Simulation summary

* ScRh2NiB [P4/mmm], neutral rhodium vacancy, 30-atom cell: DFT (r2SCAN) average outward displacement of the defect's nearest neighbors -0.332 Å, maximum host-atom displacement Δr_max 0.332 Å
* YGaO3 [C2/c], neutral gallium antisite on the yttrium site (site 1 of 2), 40-atom cell: hybrid DFT (HSE06) average outward displacement of the defect's nearest neighbors -0.177 Å, maximum host-atom displacement Δr_max 0.209 Å
* Co2AgZn9 [P4/mmm], neutral silver antisite on the cobalt site, 48-atom cell: DFT (r2SCAN) average outward displacement of the defect's nearest neighbors 0.098 Å, maximum host-atom displacement Δr_max 0.130 Å
* YZr2Zn [P4mm], neutral zirconium vacancy (next to 1 Y, 4 Zn and 8 Zr), 32-atom cell: DFT (r2SCAN) average outward displacement of the defect's nearest neighbors -0.070 Å, maximum host-atom displacement Δr_max 0.419 Å